scalar-relativistic r2SCAN gives a two-atom system of uncharged P and I in free space (lowest-lying state found, measured from the free-atom dissociation limit) (remark: not checked against measurements) an interaction energy ΔE_int at 0.6 Å of 874.2 eV, an interaction energy ΔE_int at 0.7 Å of 529.6 eV, an interaction energy ΔE_int at 0.8 Å of 328.9 eV, an interaction energy ΔE_int at 0.9 Å of 213.6 eV, an interaction energy ΔE_int at 1 Å of 144.0 eV and an interaction energy ΔE_int at 1.1 Å of 98.93 eV. scalar-relativistic MP2 gives a two-atom system of uncharged Cr and Re in free space (lowest-lying state found, measured from the free-atom dissociation limit) (remark: not checked against measurements; lacks spin-orbit coupling, which matters here; far from CCSD(T), as second order isn't enough) an interaction energy ΔE_int at 1.2 Å of 34.78 eV, an interaction energy ΔE_int at 1.3 Å of 14.68 eV, an interaction energy ΔE_int at 1.4 Å of 2.183 eV and an interaction energy ΔE_int at 1.5 Å of -5.413 eV. scalar-relativistic LDA predicts that a two-atom system of uncharged Te and Os in free space (lowest-lying state found, measured from the free-atom dissociation limit) (remark: not checked against measurements) has an interaction energy ΔE_int at 0.9 Å of 485.6 eV, an interaction energy ΔE_int at 1 Å of 306.9 eV and an interaction energy ΔE_int at 1.1 Å of 196.2 eV. scalar-relativistic LDA predicts that a two-atom system of uncharged V and Bi in free space (lowest-lying state found, measured from the free-atom dissociation limit) (remark: not checked against measurements; lacks spin-orbit coupling, which matters here) has an interaction energy ΔE_int at 1.6 Å of 14.46 eV, an interaction energy ΔE_int at 1.8 Å of 4.451 eV, an interaction energy ΔE_int at 2 Å of -0.408 eV, an interaction energy ΔE_int at 2.2 Å of -2.351 eV and an interaction energy ΔE_int at 2.4 Å of -2.903 eV. scalar-relativistic PBE0 predicts that a two-atom system of uncharged N and Co in free space (lowest-lying state found, measured from the free-atom dissociation limit) (remark: not checked against measurements) has an interaction energy ΔE_int at 0.9 Å of 29.89 eV, an interaction energy ΔE_int at 1 Å of 15.83 eV, an interaction energy ΔE_int at 1.1 Å of 7.532 eV, an interaction energy ΔE_int at 1.2 Å of 2.688 eV, an interaction energy ΔE_int at 1.3 Å of 0.084 eV and an interaction energy ΔE_int at 1.4 Å of -1.442 eV. scalar-relativistic ωB97M-V gives a two-atom system of uncharged V and Ga in free space (lowest-lying state found, measured from the free-atom dissociation limit) (remark: not checked against measurements) an interaction energy ΔE_int at 0.6 Å of 641.7 eV, an interaction energy ΔE_int at 0.7 Å of 374.8 eV, an interaction energy ΔE_int at 0.8 Å of 233.3 eV, an interaction energy ΔE_int at 0.9 Å of 149.4 eV, an interaction energy ΔE_int at 1 Å of 95.51 eV and an interaction energy ΔE_int at 1.1 Å of 60.80 eV. scalar-relativistic CCSD(T) predicts that a two-atom system of uncharged Tc and Pb in free space (lowest-lying state found, measured from the free-atom dissociation limit) (remark: not checked against measurements; lacks spin-orbit coupling, which matters here; less sure, as one determinant describes the pair poorly) has an interaction energy ΔE_int at 1.5 Å of 38.11 eV and an interaction energy ΔE_int at 2 Å of 2.636 eV. scalar-relativistic PBE0 predicts that an isolated pair of neutral F and Y atoms (lowest electronic state found, relative to the separate atoms) (remark: not checked against measurements) has an interaction energy ΔE_int at 0.15 Å of 11523.4 eV, an interaction energy ΔE_int at 0.2 Å of 6772.3 eV, an interaction energy ΔE_int at 0.25 Å of 4276.6 eV, an interaction energy ΔE_int at 0.3 Å of 2804.8 eV, an interaction energy ΔE_int at 0.35 Å of 1907.8 eV and an interaction energy ΔE_int at 0.4 Å of 1344.8 eV. scalar-relativistic r2SCAN predicts that a two-atom system of uncharged K and As in free space (lowest-lying state found, measured from the free-atom dissociation limit) (remark: not checked against measurements) has an interaction energy ΔE_int at 1.8 Å of 4.762 eV, an interaction energy ΔE_int at 2 Å of 2.381 eV, an interaction energy ΔE_int at 2.2 Å of 0.810 eV, an interaction energy ΔE_int at 2.4 Å of -0.265 eV and an interaction energy ΔE_int at 2.6 Å of -0.789 eV. scalar-relativistic CCSD(T) gives a two-atom system of uncharged Cl and Ca in free space (lowest-lying state found, measured from the free-atom dissociation limit) (remark: not checked against measurements) an interaction energy ΔE_int at 1.8 Å of 0.806 eV and an interaction energy ΔE_int at 2 Å of -2.298 eV. scalar-relativistic MP2 gives a two-atom system of uncharged Sc and Rb in free space (lowest-lying state found, measured from the free-atom dissociation limit) (remark: not checked against measurements) an interaction energy ΔE_int at 1.5 Å of 22.63 eV, an interaction energy ΔE_int at 1.6 Å of 16.18 eV, an interaction energy ΔE_int at 1.8 Å of 8.391 eV, an interaction energy ΔE_int at 2 Å of 4.459 eV, an interaction energy ΔE_int at 2.2 Å of 2.625 eV and an interaction energy ΔE_int at 2.4 Å of 1.715 eV. scalar-relativistic MP2 predicts that a two-atom system of uncharged H and Cr in free space (lowest-lying state found, measured from the free-atom dissociation limit) (remark: not checked against measurements) has an interaction energy ΔE_int at 0.05 Å of 4865.0 eV, an interaction energy ΔE_int at 0.07 Å of 3093.1 eV, an interaction energy ΔE_int at 0.15 Å of 971.9 eV, an interaction energy ΔE_int at 0.2 Å of 594.1 eV, an interaction energy ΔE_int at 0.25 Å of 387.4 eV and an interaction energy ΔE_int at 0.3 Å of 260.7 eV. scalar-relativistic Hartree-Fock gives a two-atom system of uncharged He and Na in free space (lowest-lying state found, measured from the free-atom dissociation limit) (remark: not checked against measurements) an interaction energy ΔE_int at 0.6 Å of 57.34 eV, an interaction energy ΔE_int at 0.7 Å of 38.68 eV, an interaction energy ΔE_int at 0.8 Å of 25.34 eV, an interaction energy ΔE_int at 0.9 Å of 16.40 eV, an interaction energy ΔE_int at 1 Å of 10.59 eV and an interaction energy ΔE_int at 1.1 Å of 6.860 eV. scalar-relativistic MP2 gives a two-atom system of uncharged Ge and Mo in free space (lowest-lying state found, measured from the free-atom dissociation limit) (remark: not checked against measurements) an interaction energy ΔE_int at 1.6 Å of 8.805 eV, an interaction energy ΔE_int at 1.8 Å of 2.105 eV, an interaction energy ΔE_int at 2 Å of -0.610 eV and an interaction energy ΔE_int at 2.2 Å of -1.040 eV. scalar-relativistic CCSD(T) predicts that a two-atom system of uncharged Li and Co in free space (lowest-lying state found, measured from the free-atom dissociation limit) (remark: not checked against measurements) has an interaction energy ΔE_int at 0.3 Å of 706.3 eV, an interaction energy ΔE_int at 0.35 Å of 475.6 eV, an interaction energy ΔE_int at 0.4 Å of 332.9 eV, an interaction energy ΔE_int at 0.45 Å of 241.0 eV, an interaction energy ΔE_int at 0.5 Å of 179.1 eV and an interaction energy ΔE_int at 0.6 Å of 103.2 eV. scalar-relativistic LDA gives an isolated pair of neutral Kr atoms (lowest electronic state found, relative to the separate atoms) (remark: the same calculation in r2SCAN missed its lab check on noble gases' repulsion below 80 eV) an interaction energy ΔE_int at 3.5 Å of -0.029 eV and an interaction energy ΔE_int at 3.75 Å of -0.035 eV. scalar-relativistic PBE0 predicts that a two-atom system of uncharged P and Ti in free space (lowest-lying state found, measured from the free-atom dissociation limit) (remark: not checked against measurements) has an interaction energy ΔE_int at 1 Å of 69.47 eV, an interaction energy ΔE_int at 1.1 Å of 43.20 eV, an interaction energy ΔE_int at 1.2 Å of 27.36 eV, an interaction energy ΔE_int at 1.3 Å of 16.99 eV, an interaction energy ΔE_int at 1.4 Å of 10.23 eV and an interaction energy ΔE_int at 1.5 Å of 5.469 eV. scalar-relativistic LDA predicts that a two-atom system of uncharged He and La in free space (lowest-lying state found, measured from the free-atom dissociation limit) (remark: not checked against measurements) has an interaction energy ΔE_int at 0.8 Å of 63.75 eV, an interaction energy ΔE_int at 0.9 Å of 41.47 eV, an interaction energy ΔE_int at 1 Å of 27.76 eV, an interaction energy ΔE_int at 1.1 Å of 18.94 eV, an interaction energy ΔE_int at 1.2 Å of 13.01 eV and an interaction energy ΔE_int at 1.3 Å of 8.896 eV. scalar-relativistic ωB97M-V gives an isolated pair of neutral F and Ba atoms (lowest electronic state found, relative to the separate atoms) (remark: not checked against measurements) an interaction energy ΔE_int at 1.8 Å of -4.423 eV. scalar-relativistic ωB97M-V predicts that a two-atom system of uncharged Ti and Nb in free space (lowest-lying state found, measured from the free-atom dissociation limit) (remark: not checked against measurements) has an interaction energy ΔE_int at 2 Å of -1.430 eV. scalar-relativistic ωB97M-V predicts that a two-atom system of uncharged C and I in free space (lowest-lying state found, measured from the free-atom dissociation limit) (remark: not checked against measurements) has an interaction energy ΔE_int at 0.2 Å of 6049.8 eV, an interaction energy ΔE_int at 0.25 Å of 3758.7 eV, an interaction energy ΔE_int at 0.3 Å of 2475.4 eV, an interaction energy ΔE_int at 0.35 Å of 1723.1 eV, an interaction energy ΔE_int at 0.4 Å of 1250.3 eV and an interaction energy ΔE_int at 0.45 Å of 927.6 eV. scalar-relativistic PBE0 gives a two-atom system of uncharged Tc and Sn in free space (lowest-lying state found, measured from the free-atom dissociation limit) (remark: not checked against measurements) an interaction energy ΔE_int at 1.4 Å of 45.22 eV, an interaction energy ΔE_int at 1.5 Å of 29.70 eV, an interaction energy ΔE_int at 1.6 Å of 18.75 eV, an interaction energy ΔE_int at 1.8 Å of 6.272 eV, an interaction energy ΔE_int at 2 Å of 0.557 eV and an interaction energy ΔE_int at 2.2 Å of -1.801 eV. scalar-relativistic PBE0 predicts that a two-atom system of uncharged Ba and Pt in free space (lowest-lying state found, measured from the free-atom dissociation limit) (remark: not checked against measurements; lacks spin-orbit coupling, which matters here) has an interaction energy ΔE_int at 2 Å of -1.925 eV and an interaction energy ΔE_int at 2.2 Å of -3.945 eV. scalar-relativistic LDA gives a two-atom system of uncharged Fe and Ni in free space (lowest-lying state found, measured from the free-atom dissociation limit) (remark: not checked against measurements) an interaction energy ΔE_int at 0.6 Å of 588.6 eV, an interaction energy ΔE_int at 0.7 Å of 322.8 eV, an interaction energy ΔE_int at 0.8 Å of 185.7 eV, an interaction energy ΔE_int at 0.9 Å of 108.3 eV, an interaction energy ΔE_int at 1 Å of 62.80 eV and an interaction energy ΔE_int at 1.1 Å of 35.59 eV.